Computed values

With HISS, we obtain for a H interstitial complexed with Ge on a lattice site in Si (μ_tot(q = 0) = 1 μB, μ_tot(q = -1) = 0 μB, q = 0 in a metastable atomic configuration) (remark: one charge is never the lowest (negative U)) a mass-weighted displacement ΔQ between the charge states (0/-1) of 1.88 amu^½ Å and a largest displacement of an atom between the charge states (0/-1) of 0.23 Å.
With DD-r2SCAN, we obtain for vanadium at the Hf position in baddeleyite-type HfO2 (M_tot = 1 μ_B at q = 0, M_tot = 2 μ_B at q = -1) a mass-weighted displacement ΔQ between the charge states (0/-1) of 2.11 amu^½ Å and a largest displacement of an atom between the charge states (0/-1) of 0.14 Å.
Calculations on N at the O position in InGaZnO4 (space group P2/m) (ordered cations, at the O site with nearest neighbours 3 In + 1 Zn (d_avg = 2.12 Å), spin moment 0 μB in the +5 charge state and 1 μB in the +4 charge state) with r2SCAN meta-GGA (remark: it has rearranged away from the named sites; an unsure charge correction; one charge would lose its carrier to a band) yield a mass-weighted displacement ΔQ between the charge states (+5/+4) of 3.26 amu^½ Å and a largest displacement of an atom between the charge states (+5/+4) of 0.16 Å.
Calculations on interstitial Rh in 4H-SiC (space group P63mc) (net spin 2 μB at charge +1 and 1 μB at charge 0, in a metastable form at charge +1) with r2SCAN meta-GGA yield a mass-weighted displacement ΔQ between the charge states (+1/0) of 4.16 amu^½ Å and a largest displacement of an atom between the charge states (+1/0) of 0.59 Å.